DFT results

(100)-oriented MnVSi4 surface (C2/m), 11.3 Å thick film | PBEsol (remark: doubtful) | E_surf 2.35 J m⁻²
SnPb2GeCl8 (Pm) | revTPSS (remark: doubtful: it includes the strain energy of another functional's geometry) | mixing enthalpy with respect to Pmn21 PbSnCl4 and Pmn21 PbGeCl4 6.973 meV per atom
Ga2AlN2P (Cm), neutral P interstitial, 24-atom cell, from the pure elements | LAK (remark: doubtful: it includes the strain energy of another functional's geometry) | defect formation enthalpy ΔHf 4.68 eV
In6NP5 (P2), neutral P vacancy (site 1 of 3), 24-atom cell, μi = μi(pure element) | r2SCAN (remark: doubtful: it includes the strain energy of another functional's geometry) | defect formation enthalpy ΔHf 2.70 eV
Al2CoIr, film, in (110) orientation,, ~8 Å thick, outermost Al replaced by Ti | PBE | vacuum work function 4.67 eV
NbLaPb2S6 (Pmm2) | MACE-MPA-0 (machine-learned potential) | E_form -0.89 eV atom⁻¹
(010)-oriented VTiHfN3 surface (Imm2), 6.5 Å thick film | optB88-vdW (remark: doubtful) | highest spin magnetic moment among all atomic sites 0.001 Bohr magnetons
(11-20)-oriented Zn2CdMgO4 surface (P3m1), 6.5 Å thick film | LDA | IP 6.18 eV